Simulation summary

When the recoil ejection of HfF from the surface of rearranged form of amorphous HfO2 with F, then modified (O replaced by 2 F: 1.7 per nm²) (kick along the outward normal to the group HfF as a whole, which has 1 Hf-O and 6 Hf-F bonds to the surface and whose Hf lies 1.76 Å below the highest atom, 1.19 nm² cell at 0 K, one trajectory after a recoil of 16.27 eV, the departing fragment being the kicked atoms with any ligands that hung on them, less any that have broken away) is calculated with r2SCAN molecular dynamics (remark: may be off, as the trajectory didn't conserve energy well; a learned potential made the glass), the decelerating force on the departing fragment at 14.39 fs is 4.63 eV/Å, the decelerating force on the departing fragment at 28.76 fs is 7.00 eV/Å, the decelerating force on the departing fragment at 43.95 fs is 7.92 eV/Å, the decelerating force on the departing fragment at 63.66 fs is 5.10 eV/Å, the decelerating force on the departing fragment at 88.55 fs is -0.09 eV/Å and the decelerating force on the departing fragment at 115.1 fs is 0.20 eV/Å.